First-principles data

the surface reaction NH3(ads) → NH2(ads) + H(ads) on Ir(111) precovered with 1.2 ethylcyclopentadienyl groups per nm² (cell cross-section 1.61 nm^2) was studied in harmonic transition-state theory on RPBE//rev-vdW-DF2, where its 200 °C forward rate constant, log10(k/s⁻¹) equals 1.3, its 300 °C forward rate constant, log10(k/s⁻¹) equals 3.3, its 400 °C forward rate constant, log10(k/s⁻¹) equals 4.7 and its log10 of the backward rate constant in site⁻¹ s⁻¹ at 300 °C and unit coverages equals 7.5.